When Al3 N6 Sc2 Y1 (P-3m1, no. 164) is calculated with GGA-PBEsol, the C44 is 149.0 GPa, the Poisson's ratio (Voigt–Reuss–Hill average) is 0.224, the polycrystalline longitudinal sound velocity is 9.419 km/s, the transverse acoustic velocity vT in polycrystalline form is 5.617 km/s and the Debye temperature from elastic constants is 852.4 K. We ran SevenNet-0 (machine-learned potential) on C2 Ta1 Ti3 (P6_3/mmc, no. 194) and found that its C44 is 31.19 GPa, its Poisson's ratio (Voigt–Reuss–Hill average) is 0.367, its polycrystalline longitudinal sound velocity is 6.139 km/s, its transverse acoustic velocity vT in polycrystalline form is 2.812 km/s and its Debye temperature from elastic constants is 400.0 K. We ran MACE-MPA-0 (machine-learned potential) on Mo1 O4 Sn1 (I4_1md, no. 109) (remark: not the ground state) and found that its C44 is 73.56 GPa, its Poisson's ratio (Voigt–Reuss–Hill average) is 0.336, its polycrystalline longitudinal sound velocity is 7.022 km/s, its transverse acoustic velocity vT in polycrystalline form is 3.491 km/s and its Debye temperature from elastic constants is 502.8 K. We ran GGA-PBEsol on As6 Bi1 Ga7 (I-4m2, no. 119) and found that its C44 is 43.91 GPa, its Poisson's ratio (Voigt–Reuss–Hill average) is 0.263, its polycrystalline longitudinal sound velocity is 4.412 km/s, its transverse acoustic velocity vT in polycrystalline form is 2.502 km/s and its Debye temperature from elastic constants is 287.9 K. We ran PET-MAD-S 1.6 (machine-learned potential) on Hg1 Te8 Zn7 (P3m1, no. 156) and found that its C44 is 19.26 GPa, its Poisson's ratio (Voigt–Reuss–Hill average) is 0.290, its polycrystalline longitudinal sound velocity is 3.564 km/s, its transverse acoustic velocity vT in polycrystalline form is 1.937 km/s and its Debye temperature from elastic constants is 208.6 K. We ran PET-OMat-S (machine-learned potential) on F6 Ru1 V1 (R-3, no. 148) and found that its C44 is 43.80 GPa, its Poisson's ratio (Voigt–Reuss–Hill average) is 0.155, its polycrystalline longitudinal sound velocity is 4.056 km/s, its transverse acoustic velocity vT in polycrystalline form is 2.591 km/s and its Debye temperature from elastic constants is 356.2 K. We ran rVV10 on Cr1 F6 Ge1 In1 (P3, no. 143) and found that its C44 is 14.33 GPa, its highest spin moment of any atom is 2.473 μ_B and its Poisson's ratio (Voigt–Reuss–Hill average) is 0.261. When C6 Si5 Sn1 (P3m1, no. 156) is calculated with PET-OMat-S+D3(BJ) (machine-learned potential), the C44 is 136.6 GPa, the Poisson's ratio (Voigt–Reuss–Hill average) is 0.179, the calculated Vickers hardness (empirical relation) is 24.02 GPa, the polycrystalline longitudinal sound velocity is 9.950 km/s, the transverse acoustic velocity vT in polycrystalline form is 6.223 km/s and the Debye temperature from elastic constants is 913.3 K. We ran PET-OMat-S (machine-learned potential) on Ga1 In4 N2 Sb3 (R3m, no. 160) and found that its C44 is 14.76 GPa, its Poisson's ratio (Voigt–Reuss–Hill average) is 0.365, its calculated Vickers hardness (empirical relation) is 2.117 GPa, its polycrystalline longitudinal sound velocity is 3.346 km/s, its transverse acoustic velocity vT in polycrystalline form is 1.544 km/s and its Debye temperature from elastic constants is 174.7 K. When Mg4Pd2SnGe (P-6m2) is calculated with PET-MAD-S 1.6 (machine-learned potential), the C44 is 31.88 GPa, the Poisson's ratio (Voigt–Reuss–Hill average) is 0.297, the polycrystalline longitudinal sound velocity is 4.673 km/s, the transverse acoustic velocity vT in polycrystalline form is 2.509 km/s and the Debye temperature from elastic constants is 312.7 K. When Ge2SSe (R-3m) is calculated with GGA-PBEsol, the C44 is 72.99 GPa, the Poisson's ratio (Voigt–Reuss–Hill average) is 0.202, the polycrystalline longitudinal sound velocity is 5.112 km/s, the transverse acoustic velocity vT in polycrystalline form is 3.124 km/s and the Debye temperature from elastic constants is 377.0 K. We ran PET-OMAD-S (machine-learned potential) on Al1 Ga1 P1 Sb1 (P-4m2, no. 115) and found that its C44 is 43.02 GPa, its Poisson's ratio (Voigt–Reuss–Hill average) is 0.273, its calculated Vickers hardness (empirical relation) is 5.097 GPa, its polycrystalline longitudinal sound velocity is 5.031 km/s, its transverse acoustic velocity vT in polycrystalline form is 2.810 km/s and its Debye temperature from elastic constants is 321.9 K. We ran PET-OMat-S (machine-learned potential) on Y2TeSeH2 (P-6m2) and found that its C44 is 61.52 GPa, its Poisson's ratio (Voigt–Reuss–Hill average) is 0.203, its polycrystalline longitudinal sound velocity is 5.064 km/s, its transverse acoustic velocity vT in polycrystalline form is 3.092 km/s and its Debye temperature from elastic constants is 387.2 K. We ran MACE-MPA-0 (machine-learned potential) on In1 S2 Sb1 (P4/mmm, no. 123) and found that its C44 is 4.10 GPa, its Poisson's ratio (Voigt–Reuss–Hill average) is 0.402, its polycrystalline longitudinal sound velocity is 3.706 km/s, its transverse acoustic velocity vT in polycrystalline form is 1.503 km/s and its Debye temperature from elastic constants is 176.5 K. When Al1 Pd1 Rh1 Zn1 (P4mm, no. 99) is calculated with PET-MAD-S 1.6 (machine-learned potential), the C44 is 97.02 GPa, the Poisson's ratio (Voigt–Reuss–Hill average) is 0.298, the polycrystalline longitudinal sound velocity is 5.229 km/s, the transverse acoustic velocity vT in polycrystalline form is 2.804 km/s and the Debye temperature from elastic constants is 390.0 K. When Cd1 Ni2 Sc3 (P4/mmm, no. 123) is calculated with SevenNet-l3i5 (machine-learned potential), the C44 is 26.89 GPa, the Poisson's ratio (Voigt–Reuss–Hill average) is 0.367, the polycrystalline longitudinal sound velocity is 4.627 km/s, the transverse acoustic velocity vT in polycrystalline form is 2.121 km/s and the Debye temperature from elastic constants is 270.1 K.